Calculated properties

| compound | space group | theory | result |
|---|---|---|---|
| Zn$_{3}$Se$_{2}$S | I$\bar{4}$m2, no. 119 | PET-MAD-S 1.6 (machine-learned potential) | Voigt–Reuss–Hill shear modulus 31.51 GPa; polycrystalline Young's modulus (Hill) 81.42 GPa; Poisson's ratio from the Hill-averaged bulk and shear moduli 0.292; aggregate compressional wave velocity V$_{P}$ 4.661 km/s; polycrystalline shear wave velocity 2.526 km/s; Debye temperature Θ$_{D}$ from the average sound velocity 301.1 K |
| CdSbO$_{3}$ | R3, no. 146 | SevenNet-l3i5 (machine-learned potential) | Voigt–Reuss–Hill shear modulus 30.27 GPa; polycrystalline Young's modulus (Hill) 82.70 GPa; elastic constant C$_{11}$ 173.3 GPa; elastic constant C$_{12}$ 117.8 GPa; elastic constant C$_{13}$ 64.96 GPa; elastic constant C$_{33}$ 122.4 GPa |
| Cu$_{2}$SnS$_{2}$Se | Cmc2$_{1}$, no. 36 | PET-OMAD-S (machine-learned potential) | Voigt–Reuss–Hill shear modulus 23.30 GPa; polycrystalline Young's modulus (Hill) 62.91 GPa; ω$_{max}$(Γ) of the simulation cell 333.4 cm⁻¹; Poisson's ratio from the Hill-averaged bulk and shear moduli 0.350; aggregate compressional wave velocity V$_{P}$ 4.388 km/s; polycrystalline shear wave velocity 2.107 km/s |
| PdCuZnAl | P4mm | MACE-MPA-0 (machine-learned potential) | Voigt–Reuss–Hill shear modulus 38.62 GPa; polycrystalline Young's modulus (Hill) 104.8 GPa; elastic constant C$_{11}$ 137.6 GPa; elastic constant C$_{12}$ 115.4 GPa; elastic constant C$_{13}$ 111.5 GPa; elastic constant C$_{33}$ 150.1 GPa |
| Ti10Ga6C | P-31m | SevenNet-l3i5 (machine-learned potential) | Voigt–Reuss–Hill shear modulus 50.14 GPa; polycrystalline Young's modulus (Hill) 130.3 GPa; elastic constant C$_{11}$ 201.0 GPa; elastic constant C$_{12}$ 91.95 GPa; elastic constant C$_{13}$ 69.29 GPa; elastic constant C$_{33}$ 137.7 GPa |
| FeCoPt | P-6m2 | SevenNet-l3i5 (machine-learned potential) | Voigt–Reuss–Hill shear modulus 94.73 GPa; polycrystalline Young's modulus (Hill) 258.8 GPa; elastic constant C$_{11}$ 567.2 GPa; elastic constant C$_{12}$ 336.2 GPa; elastic constant C$_{13}$ 172.6 GPa; elastic constant C$_{33}$ 460.7 GPa |
| RbCdInI$_{4}$Br$_{2}$ | C2, no. 5 | PBEsol | Voigt–Reuss–Hill shear modulus 4.02 GPa; polycrystalline Young's modulus (Hill) 10.81 GPa; ω$_{max}$(Γ) of the simulation cell 171.1 cm⁻¹; excess enthalpy over a mechanical mixture of P312 RbCdInBr$_{6}$ and P312 RbCdInI$_{6}$ -0.891 meV/atom; Poisson's ratio from the Hill-averaged bulk and shear moduli 0.346; aggregate compressional wave velocity V$_{P}$ 1.973 km/s |
| Ga$_{3}$AlP$_{2}$Sb$_{2}$ | P3m1, no. 156 | PET-OMAD-S (machine-learned potential) | Voigt–Reuss–Hill shear modulus 29.93 GPa; polycrystalline Young's modulus (Hill) 77.08 GPa; elastic constant C$_{11}$ 99.07 GPa; elastic constant C$_{12}$ 44.15 GPa; elastic constant C$_{13}$ 31.41 GPa; elastic constant C$_{33}$ 133.4 GPa |
| V$_{3}$WO$_{8}$ | Immm, no. 71 | PET-OMat-S (machine-learned potential) | Voigt–Reuss–Hill shear modulus 85.14 GPa; polycrystalline Young's modulus (Hill) 223.4 GPa; ω$_{max}$(Γ) of the simulation cell 809.2 cm⁻¹; Poisson's ratio from the Hill-averaged bulk and shear moduli 0.312; aggregate compressional wave velocity V$_{P}$ 7.310 km/s; polycrystalline shear wave velocity 3.822 km/s |
| Nb$_{5}$Ru$_{3}$ | P4/mmm, no. 123 | PET-OMAD-S (machine-learned potential) | Voigt–Reuss–Hill shear modulus 48.73 GPa; polycrystalline Young's modulus (Hill) 135.9 GPa; elastic constant C$_{11}$ 258.5 GPa; elastic constant C$_{12}$ 212.2 GPa; elastic constant C$_{13}$ 172.8 GPa; elastic constant C$_{33}$ 291.6 GPa |
| RuCo$_{2}$Ni | P4/mmm, no. 123 | SevenNet-l3i5 (machine-learned potential) | Voigt–Reuss–Hill shear modulus 110.2 GPa; polycrystalline Young's modulus (Hill) 291.4 GPa; elastic constant C$_{11}$ 342.2 GPa; elastic constant C$_{12}$ 230.4 GPa; elastic constant C$_{13}$ 230.6 GPa; elastic constant C$_{33}$ 388.9 GPa |
| InGa$_{4}$P$_{4}$As | Cm, no. 8 | PET-MAD-S 1.6 (machine-learned potential) | Voigt–Reuss–Hill shear modulus 43.87 GPa; polycrystalline Young's modulus (Hill) 109.4 GPa; Poisson's ratio from the Hill-averaged bulk and shear moduli 0.247; Vickers hardness predicted by an empirical model 6.624 GPa; aggregate compressional wave velocity V$_{P}$ 5.369 km/s; polycrystalline shear wave velocity 3.113 km/s |